Calculated properties

With r2SCAN, we obtain for rhombohedral Ca3O2(OH)2 (R-3m) a volume of 12.0 Å³/atom.

Calculations on a tetragonal PtIn3(001) slab (P42/mnm) (same orientation, cut at a different position) with PBE (remark: perhaps lowered by a distortion) yield a surface energy of 0.38 J/m2.

With r²SCAN+rVV10, we obtain for orthorhombic CoTh2N3 (Immm) a density of 11.19 g/cm³, an energy above competing phases of -24 meV/atom, a cohesive energy of 6.85 eV/atom and a states at Fermi level of 0.20 per eV per atom.

Calculations on monoclinic Ag11As (C2/m) with PBEsol yield a formation energy of 0.02 eV/atom.